First-principles data

Formula; Space group; Functional; Remark; Result
P6_3/mmc NiSb (10-10) contact on Pm-3m LaAlO3 (110); -; r²SCAN+rVV10 with HSE06 band edges; this method failed a lab check: a barrier's change between two metals on one substrate; "n-type barrier height 2.04 eV; p-type barrier height 2.83 eV"
P6/mmm SrPd5 (10-10)/Pnma PtGe (101) junction; -; r²SCAN+rVV10; -; "interfacial work of separation 3.26 J/m^2; minimum atom–atom distance between film and substrate 2.31 Å; junction contact potential 0.274 eV"
P4_132 Nb3Al2C (100)/P4/mbm Hf3Si2 (100) junction; -; r²SCAN+rVV10; -; "interfacial work of separation 4.69 J/m^2; minimum atom–atom distance between film and substrate 2.21 Å; junction contact potential 0.770 eV"
Imma SiB3 (010)/R-3m RbHoO2 (0001) junction; -; r²SCAN+rVV10; -; "interfacial work of separation 0.429 J/m^2; minimum atom–atom distance between film and substrate 3.59 Å; interfacial dipole 3.29 eV"
ScCu3Se3; R-3; r2SCAN meta-GGA; -; calculated lowest direct bandgap 1.09 eV
Mg(0001) on BeO(10−10) (wurtzite structure); -; r²SCAN+rVV10; -; separation between the metal and substrate slabs 2.62 Å
Fm-3m Pt(111) on Pm-3m SrMg(111), fit 4; -; r²SCAN+rVV10; -; "interfacial work of separation 3.50 J/m^2; minimum atom–atom distance between film and substrate 2.52 Å; junction contact potential 2.75 eV"
Fm-3m Co2MnGe (100)/P4/nmm PrOCl (001) junction; -; r²SCAN+rVV10; this method failed a lab check: work of separation; interfacial work of separation 0.841 J/m^2
Fm-3m Ag (110) contact on I-42d ZnSiAs2 (101); -; r²SCAN+rVV10 with HSE06 band edges; this method failed a lab check: a barrier's change between two metals on one substrate; "n-type barrier height 1.33 eV; p-type barrier height 0.365 eV"
R-3m Bi2Te3 (0001)/P6_3/mmc K3P (10-10) junction; -; r²SCAN+rVV10; -; "interfacial work of separation 0.483 J/m^2; minimum atom–atom distance between film and substrate 2.52 Å; interfacial dipole 2.21 eV"
SrSn0.5Ti0.5O3/KTaO3 on SrTiO3(001); -; a dielectric-dependent hybrid + SOC; this method failed a lab check: barrier for electrons; conduction band offset of KTaO3 with respect to SrSn0.5Ti0.5O3 -1.33 eV
PtFe4; I4/m; r2SCAN meta-GGA; -; atomic volume 12.6 Å³ per atom
Im-3m Nb (110)/I4/mmm TiAl3 (112) junction; -; r²SCAN+rVV10; -; "interfacial work of separation 3.78 J/m^2; minimum atom–atom distance between film and substrate 2.58 Å; junction contact potential 0.513 eV"
Cmmm Nb5B6(010) on P42/mnm GeO2(100); -; r²SCAN+rVV10 with HSE06 band edges; this method failed a lab check: a barrier's change between two metals on one substrate; "n-type barrier height 0.0532 eV; p-type barrier height 3.70 eV"
Pnma ZrGe (010)/Pnma HfSi (210) junction, coincidence cell 4; -; r²SCAN+rVV10; -; "interfacial work of separation 2.65 J/m^2; minimum atom–atom distance between film and substrate 2.41 Å; junction contact potential -0.622 eV"
F-43m InP(110) on P21/c SrBiO3(010); -; r²SCAN+rVV10; -; "interfacial work of separation 1.92 J/m^2; minimum atom–atom distance between film and substrate 1.61 Å; interfacial dipole 0.652 eV"